First-principles data

1. tetragonal CeNi₉Si₄ (space group I4/mcm, No. 140): DFT (r2SCAN) CIELAB lightness 77, colour parameter a* 0.00, colour coordinate b* 7, C*ab 7
2. trigonal ordered Cs₁.₅Na₀.₅ZnF₄ (space group P-3m1, No. 164): DFT (r2SCAN) electron effective mass 0.54 m₀
3. hexagonal Y₉Mg₄Ru (space group P6₃/mmc, No. 194): DFT (r2SCAN) per-atom electron population of the occupied Y(4d) states 2.1, Y 4d-band center vs. EF (occupied states) -1.12 eV, per-atom electron population of the occupied Ru(4d) states 7.6, Ru 4d-band center vs. EF (occupied states) -2.19 eV
4. orthorhombic Sr₃MgMn₂O₇ (space group Pmm2, No. 25): r2SCAN+U average Bader volume of Sr 16.5 Å3, average Bader volume of Mg 4.8 Å3, average Bader volume of Mn 8.3 Å3, average Bader volume of O 14.2 Å3
5. cubic Rb₂TlInF₆ (space group Fm-3m, No. 225): DFT (r2SCAN) average Bader volume of Rb 29.6 Å3, average Bader volume of Tl 26.9 Å3, average Bader volume of In 11.0 Å3, average Bader volume of F 17.8 Å3
6. rhombohedral ThRuH₆ (space group R-3m, No. 166): DFT (r2SCAN) NN Ru–H separation 1.67 angstrom, NN Th–H separation 2.48 angstrom
7. cubic RhPt₃ (space group Pm-3m, No. 221): DFT (r2SCAN) DOS at the Fermi level 1.39 per eV per atom
8. trigonal PbPtTeO₆ (space group P-31c, No. 163): DFT (r2SCAN) elastic stiffness constant C11 228 GPa, elastic stiffness constant C12 121 GPa, elastic stiffness constant C13 69.7 GPa, elastic stiffness constant C33 113 GPa, elastic stiffness constant C44 42.1 GPa, elastic stiffness constant C15 11.9 GPa
9. rhombohedral Y₃Ni₈Ir (space group R-3m, No. 166): DFT (r2SCAN) yttrium 4d density of states at the Fermi energy per eV per yttrium atom 0.40, nickel 3d density of states at the Fermi energy per eV per nickel atom 0.74, iridium 5d density of states at the Fermi energy per eV per iridium atom 0.46
10. tetragonal Pd₂AuAl₂ (space group P4/mbm, No. 127): DFT (r2SCAN) ωp 5.32 eV, root-mean-square Fermi velocity 7.60 ×10⁵ m/s, electrical resistivity times electron MFP 14.2 ×10⁻¹⁶ Ω m², minimum plasma energy ħω_p 4.85 eV, largest principal plasma frequency 6.14 eV, ρλ along the most favorable axis 10.2 ×10⁻¹⁶ Ω m²
11. rhombohedral ordered Cs₀.₁₂₅Rb₀.₅K₀.₃₇₅F (space group R-3m, No. 166): r2SCAN + SOC SO split-off energy 0.17 eV, magnitude of the valence-band spin splitting 0.00 meV, valence-band spin-splitting coefficient α 0.00 eV Å, conduction band spin-splitting energy 0.00 meV, spin-splitting coefficient αCB 0.00 eV Å
12. hexagonal MnPt₃ (space group P6₃/mmc, No. 194): DFT (r2SCAN) net magnetization 1.09 Bohr magnetons per atom; vs measured: MnPt3 (Cu3Au type, Pm-3m): saturation moment per atom = 1.01 μB (0 K, ordered state)
13. hexagonal La₃NiSn (space group P6₃/mmc, No. 194): DFT (r2SCAN) abs(CQ) for Ni 5.64 MHz, highest NQR transition frequency for Ni 2.82 MHz, electric field gradient (EFG) Vzz at tin nuclei -5.21 ×10²¹ V/m², EFG asymmetry parameter η at the Sn site 0.00
14. hexagonal GdRu₃B₂ (space group P6/mmm, No. 191): DFT (r2SCAN) R at λ = 450 nm 45 %, R at λ = 550 nm 42 %, R at λ = 633 nm 57 %, R at λ = 650 nm 60 %
15. orthorhombic HfCu₆Ga₆ (space group Immm, No. 71): DFT (r2SCAN) hafnium 5d density of states at the Fermi energy per eV per hafnium atom 0.69, copper 3d density of states at the Fermi energy per eV per copper atom 0.069, gallium 4s density of states at the Fermi energy per eV per gallium atom 0.035, gallium 4p density of states at the Fermi energy per eV per gallium atom 0.20
16. B3 aluminum arsenide: DFT (r2SCAN) valence-band separation Ev1 − Ev2 0.00 eV